Simulation summary

compound  space group  case  method  remark  result
methylated a-SiO2 slab modeling SiOCH, bearing 2.8 Si-CH3 groups and 1.4 OH groups per nm²  -  reaction PH3 → PH2* + H* (with the H going to the surface's O, opening one of the surface's Si-O bonds), surface cell area 1.45 nm², p = 10 Pa  transition-state theory on ωB97M-V//r2SCAN+rVV10  r2SCAN+rVV10 missed its lab check on sticking probabilities; a lower path may exist; one patch of a glass that a learned potential made; the product can fall back, so it assumes a further step that takes 1 s; the slab may have a lower form; with estimated vibrations  log10 of the net turnover frequency in s⁻¹ at 150 °C, neglecting competing reactions -30.1; log10 of the net turnover frequency in s⁻¹ at 250 °C, neglecting competing reactions -26.4; log10 of the net turnover frequency in s⁻¹ at 350 °C, neglecting competing reactions -24.2; log10 of the net turnover frequency in s⁻¹ at 450 °C, neglecting competing reactions -22.6
bare, unpassivated amorphous InGaZnO4  -  C atom (bonded to H and 2 C) of intact adsorbed hexafluoroacetylacetone (enol), adsorbate coverage of 0.86 per nm²  r2SCAN on r2SCAN+rVV10 geometries  one small patch, and a learned potential made the glass; at best metastable, as a reacted form is lower; a bond of the surface opens  atoms-in-molecules (AIM) charge on C in the ground state 0.02 e; Bader charge on C in the core-hole state, including the charge of the hole -1.20 e; ΔN_Bader of the adsorbate (core-hole state minus ground state, overestimates charge transfer) 0.21
CCHCCHC/Ru(0001)  -  -  RPBE//rev-vdW-DF2  the same calculation in rev-vdW-DF2 missed its lab check  formation energy referenced to gas-phase CH4 and H2 6.76 eV
gaseous Rh(CO)(PF3)  -  name: carbonyl(trifluorophosphine)rhodium  ωB97M-V//ωB97X-D3(BJ)  -  proportion of Rh 4d character in the extra electron's orbital in the optimised anion structure 72 %; proportion of Rh 5s character in the extra electron's orbital in the optimised anion structure 13 %; √⟨r²⟩ of the excess-electron orbital at the anion's equilibrium structure 1.4 angstrom
Si(110) surface with its remaining dangling bonds terminated by H  -  reaction SiH3CH3(g) → SiH3* + CH3* (dissociative adsorption) at two top atoms that surface each other across a trough (bare Si and bare Si), slab model with a 1.25 nm² lateral cell  transition-state theory on r2SCAN+rVV10  this method missed its lab check on barriers  decadic logarithm of the rate per available site in 1/s, from the gas phase over the barrier, at 1 Torr and 400 °C -1.6; decadic logarithm of the rate per available site in 1/s, from the gas phase over the barrier, at 1 Torr and 600 °C -0.8; decadic logarithm of the rate per available site in 1/s, from the gas phase over the barrier, at 1 Torr and 800 °C -0.2; decadic logarithm of the rate per available site in 1/s, from the gas phase over the barrier, at 1 Torr and 1000 °C 0.2; log₁₀ of the first-order rate constant for reaction from the adsorbed state, in s⁻¹, at 400 °C 6.1; log₁₀ of the first-order rate constant for reaction from the adsorbed state, in s⁻¹, at 600 °C 7.1
fluorine-functionalized amorphous Al2O3 at a coverage of 7.2 F/nm²  -  reaction Ru(tmm)(CO)3 → Ru(tmm)(CO)2* + CO (Ru(tmm)(CO)3 = tricarbonyl(trimethylenemethane)ruthenium), surface cell area 1.11 nm², p = 10 Pa  transition-state theory on r2SCAN+rVV10  this method missed its lab check on sticking probabilities; one patch of a glass that a learned potential made; the slab has a lower form  Arrhenius activation energy for reaction from the adsorbed state (250 °C) 1.58 eV; log10 of the prefactor of the reaction from the adsorbed state in s⁻¹ at 250 °C 13.0; log10 of the first-order rate constant for reaction of the adsorbed species, in s⁻¹, at 250 °C -2.2; log10(k_rev/s⁻¹) at 250 °C 10.2; log10 γ (γ = reaction probability per collision) at 250 °C -10.4
S in place of one Ni atom 0.7 Å below the Si-terminated NiSi2(111) surface  -  S relaxes off the site  r2SCAN+rVV10 on rescaled rev-vdW-DF2 geometries  the same calculation in rev-vdW-DF2 missed its lab check on pure metals  substitutional defect formation energy E_f (μ_S from gas-phase H2S minus H2, μ_Ni from the ferromagnetic elemental solid) 1.03 eV; energy of segregation from the corresponding site 3.8 Å deep to this site (negative if favorable) -3.62 eV
polar orthorhombic (Pca21) ZrO2 with Y on 12.5% of the cation sites and compensating vacancies on 3.12% of the O sites, with the dopants filling adjacent cation planes in turn, normal to the polar phase's a axis  -  stress-free, Zr28Y4O62 cell  DFT (LDA)  the polar phase is strongly distorted  direction-averaged clamped-strain static permittivity 27.0; mean optical dielectric constant 5.31; static k value along the long a-axis at fixed strain 22.0; clamped static relative permittivity along b 29.3; clamped static relative permittivity along the polar axis c 29.7
a free-standing (111) film of 5 cation layers cut from polar orthorhombic (Pca21) HfO2  -  polar axis c, at +3% biaxial strain, bare  r2SCAN+rVV10  not checked against measurements  effective coordination number (ECoN) of cation layer 1 from the positive polar face 5.5; effective coordination number (ECoN) of cation layer 2 from the positive polar face 6.4; effective coordination number (ECoN) of cation layer 3 from the positive polar face 6.3; effective coordination number (ECoN) of cation layer 4 from the positive polar face 6.5; effective coordination number (ECoN) of cation layer 5 from the positive polar face 5.5
Mo  Im-3m  interstitial S, under 1 bar of S2, if no compound forms  PBEsol on rescaled r2SCAN geometries  not checked against measurements  log₁₀ c_eq (dissolved S atoms per host atom, T = 100 °C) -44.6; log₁₀ c_eq (dissolved S atoms per host atom, T = 400 °C) -26.9; log₁₀ c_eq (dissolved S atoms per host atom, T = 800 °C) -18.6
beta-Si3N4  P6_3/m  Si-site Ta, total magnetic moment 0 μB for q = -1 and 1 μB for q = -2  DFT-HSE06  the spin is unsure  charge-state transition level (1-/2-) referenced to the VBM 5.08 eV; charge-state transition level (1-/2-) under the CBM 0.69 eV
amorphous indium gallium zinc oxide with an atomic ratio of In:Ga:Zn = 10:1:1  -  O atom (bonded to 3 In and 1 Ga at 1.89 to 2.33 Å), melt-quench model no. 3, without defects  HSE06 on r2SCAN geometries  such values missed their lab check; a learned potential made the glass  electric quadrupole coupling constant C_Q of the O-17 nucleus 3.94 MHz